{"compound": "a-InGaZnO₄ (cooling rate 270 K/ps)", "system": "O atom (bonded to 1 In, 1 Ga and 1 Zn; 3.31 Å from the defect) at interstitial H (charge -1; as H on metal; nearest metals Ga at 1.6 Å, Ga at 2.0 Å, In at 2.6 Å, Zn at 3.5 Å and Zn at 3.5 Å)", "method": "LAK on r2SCAN geometries", "remark": "such values missed their lab check; a learned potential made the glass; usually not the lowest form at this charge", "C_Q (e²qQ/h) of ¹⁷O [MHz]": -4.08}
{"compound": "amorphous InGaO_x (In/Ga = 1/5)", "system": "O atom (bonded to 2 In and 2 Ga; 3.11 Å from the defect) at an O vacancy holding two H (charge 0; as two H on metals; the missing O was bonded to 1 In and 3 Ga; nearest metals Ga at 2.1 Å, Ga at 2.1 Å, In at 2.3 Å, Ga at 2.8 Å and In at 3.5 Å)", "method": "DFT-r2SCAN", "remark": "such values missed their lab check; a learned potential made the glass", "C_Q (e²qQ/h) of ¹⁷O [MHz]": 4.02, "electric-field-gradient (EFG) asymmetry η": 0.52}
{"compound": "amorphous In-Ga-Zn oxide (In:Ga:Zn = 3:2:1)", "system": "O atom (bonded to 4 In; 3.94 Å from the defect) at an O vacancy holding two H (charge 0; as two H on metals; the missing O was bonded to 2 In, 1 Ga and 1 Zn; nearest metals Zn at 1.9 Å, Ga at 2.1 Å, In at 2.5 Å, In at 3.1 Å and In at 3.6 Å)", "method": "LAK on r2SCAN geometries", "remark": "such values missed their lab check; a learned potential made the glass", "C_Q (e²qQ/h) of ¹⁷O [MHz]": -2.06}
{"compound": "non-crystalline In–Ga–Zn oxide with [In]:[Ga]:[Zn] = 1:1:2", "system": "O atom (bonded to 1 In and 3 Zn; 3.03 Å from the defect) at an O vacancy (charge +2; the missing O was bonded to 1 In and 2 Ga; nearest metals In at 2.2 Å, Ga at 3.0 Å, Ga at 3.0 Å, Zn at 3.1 Å and Ga at 3.4 Å)", "method": "HSE06 on r2SCAN geometries", "remark": "such values missed their lab check; a learned potential made the glass", "C_Q (e²qQ/h) of ¹⁷O [MHz]": -1.71}
{"compound": "Ga₂O₃ with an amorphous structure", "system": "O atom (bonded to 3 Ga; 3.88 Å from the defect) at interstitial H (charge +1; as a hydroxyl; nearest metals Ga at 2.4 Å, Ga at 2.6 Å, Ga at 2.6 Å, Ga at 3.1 Å and Ga at 3.4 Å)", "method": "DFT-r2SCAN", "remark": "such values missed their lab check; a learned potential made the glass; includes a lasting rearrangement of the glass", "C_Q (e²qQ/h) of ¹⁷O [MHz]": 5.36, "electric-field-gradient (EFG) asymmetry η": 0.68}
{"compound": "non-crystalline In–Ga–Zn oxide with [In]:[Ga]:[Zn] = 3:1:2", "system": "O atom (bonded to 3 In and 1 Ga at 1.85 to 2.38 Å), melt-quench model no. 6, without defects", "method": "HSE06 on r2SCAN geometries", "remark": "such values missed their lab check; a learned potential made the glass", "C_Q (e²qQ/h) of ¹⁷O [MHz]": 3.08}
{"compound": "amorphous In-Ga-Zn oxide (In:Ga:Zn = 2:1:1)", "system": "O atom (bonded to 2 Ga and 1 Zn; 3.96 Å from the defect) at an O vacancy (charge +2; the missing O was bonded to 4 In; nearest metals In at 2.1 Å, In at 2.2 Å, In at 2.6 Å, In at 2.9 Å and In at 3.5 Å)", "method": "HSE06 on r2SCAN geometries", "remark": "such values missed their lab check; a learned potential made the glass", "C_Q (e²qQ/h) of ¹⁷O [MHz]": 3.94}
{"compound": "In₂O₃ with an amorphous structure", "system": "O atom (bonded to 4 In at 2.18 to 2.35 Å), melt-quench model no. 2, without defects", "method": "r2SCAN with semicore states", "remark": "such values missed their lab check; a learned potential made the glass; the sign means little, as η is near 1", "C_Q (e²qQ/h) of ¹⁷O [MHz]": 2.71}